First-principles data

According to DFT (r2SCAN), Ga3AuTi2 (Imm2) has a mean Bader charge (Ti) of 1.20 e, a mean Bader charge (Au) of -1.43 e and a mean Bader charge (Ga) of -0.32 e.
At the r2SCAN+rVV10 level, RbK2InCl4 (P2/m) shows a mean Bader charge (Rb) of 0.85 e, a mean Bader charge (K) of 0.85 e, a mean Bader charge (In) of 0.77 e and a mean Bader charge (Cl) of -0.83 e.
According to r2SCAN+rVV10, La4N2Te2S (C2/m) has a mean Bader charge (La) of 1.81 e, a mean Bader charge (N) of -1.67 e, a mean Bader charge (Te) of -1.28 e and a mean Bader charge (S) of -1.35 e.
According to DFT (r2SCAN), Sc3AsS2 (P-3m1) has a mean Bader charge (Sc) of 1.65 e, a mean Bader charge (As) of -1.76 e and a mean Bader charge (S) of -1.59 e.
According to r2SCAN+U, PaCo2CsO6 (Cmcm) has a mean Bader charge (Cs) of 0.88 e, a mean Bader charge (Co) of 1.62 e, a mean Bader charge (Pa) of 3.03 e and a mean Bader charge (O) of -1.19 e.
According to DFT (r2SCAN), CoFeAs4 (P2/m) has a mean Bader charge (Fe) of 0.32 e, a mean Bader charge (Co) of 0.21 e and a mean Bader charge (As) of -0.13 e.
According to r2SCAN+rVV10, TaEuCsS4 (P21/m) has a mean Bader charge (Cs) of 0.84 e, a mean Bader charge (Eu) of 1.55 e, a mean Bader charge (Ta) of 2.01 e and a mean Bader charge (S) of -1.10 e.
At the DFT (r2SCAN) level, Ti2Bi2O7 (C2/m) shows a mean Bader charge (Bi) of 2.03 e, a mean Bader charge (Ti) of 2.25 e and a mean Bader charge (O) of -1.22 e.
According to DFT (r2SCAN), RuCr3 (P4/mmm) has a mean Bader charge (Cr) of 0.30 e and a mean Bader charge (Ru) of -0.90 e.
At the DFT (r2SCAN) level, CsSi2BO6 (I41/acd) shows a mean Bader charge (Cs) of 0.90 e, a mean Bader charge (Si) of 3.35 e, a mean Bader charge (B) of 2.47 e and a mean Bader charge (O) of -1.68 e.
At the DFT (r2SCAN) level, Mo3W4V2 (P-3m1) shows a mean Bader charge (V) of 0.81 e, a mean Bader charge (W) of -0.37 e and a mean Bader charge (Mo) of -0.05 e.
At the DFT (r2SCAN) level, RhZr6Te2 (P-62m) shows a mean Bader charge (Zr) of 0.98 e, a mean Bader charge (Rh) of -2.43 e and a mean Bader charge (Te) of -1.72 e.
According to DFT (r2SCAN), cobaltite (CoAsS) has a mean Bader charge (Co) of 0.44 e, a mean Bader charge (As) of 0.17 e and a mean Bader charge (S) of -0.60 e.
At the DFT (r2SCAN) level, Sc2WRh9 (P4/mmm) shows a mean Bader charge (Sc) of 1.60 e, a mean Bader charge (W) of 1.16 e and a mean Bader charge (Rh) of -0.48 e.
According to DFT (r2SCAN), BaRuIrO6 (P312) has a mean Bader charge (Ba) of 1.71 e, a mean Bader charge (Ru) of 2.09 e, a mean Bader charge (Ir) of 2.04 e and a mean Bader charge (O) of -0.97 e.
According to r2SCAN+rVV10, PaPbK2S4 (P2/m) has a mean Bader charge (K) of 0.81 e, a mean Bader charge (Pb) of 1.06 e, a mean Bader charge (Pa) of 2.23 e and a mean Bader charge (S) of -1.23 e.
At the r2SCAN+rVV10 level, PuLa3Rb3Se8 (R-3m) shows a mean Bader charge (Rb) of 0.80 e, a mean Bader charge (La) of 1.86 e, a mean Bader charge (Pu) of 1.85 e and a mean Bader charge (Se) of -1.23 e.
At the DFT (r2SCAN) level, CdLi4Ge2S7 (Cc) shows a mean Bader charge (Li) of 0.89 e, a mean Bader charge (Cd) of 0.96 e, a mean Bader charge (Ge) of 1.46 e and a mean Bader charge (S) of -1.06 e.
According to DFT (r2SCAN), CaP2 (P21/c) has a mean Bader charge (Ca) of 1.47 e and a mean Bader charge (P) of -0.73 e.
According to r2SCAN+U, FeCaSi4O10 (P4/ncc) has a mean Bader charge (Ca) of 1.66 e, a mean Bader charge (Fe) of 1.47 e, a mean Bader charge (Si) of 3.35 e and a mean Bader charge (O) of -1.65 e.
At the DFT (r2SCAN) level, AuCuSb2 (Amm2) shows a mean Bader charge (Cu) of 0.07 e, a mean Bader charge (Au) of -0.66 e and a mean Bader charge (Sb) of 0.29 e.
At the r2SCAN+rVV10 level, H2O (C2221) shows a mean Bader charge (H) of 0.65 e and a mean Bader charge (O) of -1.29 e.
At the DFT (r2SCAN) level, CsSrGaF6 (P312) shows a mean Bader charge (Cs) of 0.94 e, a mean Bader charge (Sr) of 1.73 e, a mean Bader charge (Ga) of 2.19 e and a mean Bader charge (F) of -0.81 e.
According to DFT (r2SCAN), CrCsH3 (P63/mmc) has a mean Bader charge (Cs) of 0.78 e, a mean Bader charge (Cr) of 1.01 e and a mean Bader charge (H) of -0.60 e.
At the r2SCAN+rVV10 level, C6H4Cl2N2NiS (Pmma) shows a mean Bader charge (Ni) of 1.18 e, a mean Bader charge (C) of 0.16 e, a mean Bader charge (N) of -1.37 e, a mean Bader charge (H) of 0.09 e, a mean Bader charge (S) of 1.49 e and a mean Bader charge (Cl) of -0.63 e.
At the DFT (r2SCAN) level, GaTi4Si (P4/mcc) shows a mean Bader charge (Ti) of 0.81 e, a mean Bader charge (Ga) of -1.49 e and a mean Bader charge (Si) of -1.74 e.
According to DFT (r2SCAN), Rb5(HF2)F4·2H2O (Pccn) has a mean Bader charge (Rb) of 0.90 e, a mean Bader charge (O) of -1.33 e, a mean Bader charge (H) of 0.65 e and a mean Bader charge (F) of -0.85 e.
According to DFT (r2SCAN), Au3PtZr4 (Cm) has a mean Bader charge (Zr) of 1.75 e, a mean Bader charge (Pt) of -1.92 e and a mean Bader charge (Au) of -1.69 e.
At the DFT (r2SCAN) level, CoLaGeSi2 (I4mm) shows a mean Bader charge (La) of 1.49 e, a mean Bader charge (Co) of -0.77 e, a mean Bader charge (Ge) of -0.64 e and a mean Bader charge (Si) of -0.04 e.
According to DFT (r2SCAN), TaSc5C4 (C2/m) has a mean Bader charge (Ta) of 2.03 e and a mean Bader charge (C) of -2.13 e.
At the DFT (r2SCAN) level, InZnNb4C2 (P-6m2) shows a mean Bader charge (Nb) of 1.25 e, a mean Bader charge (Zn) of -0.66 e, a mean Bader charge (In) of -0.54 e and a mean Bader charge (C) of -1.89 e.
According to DFT (r2SCAN), Sr3MgGa (Cmcm) has a mean Bader charge (Sr) of 1.08 e, a mean Bader charge (Mg) of -1.16 e and a mean Bader charge (Ga) of -2.06 e.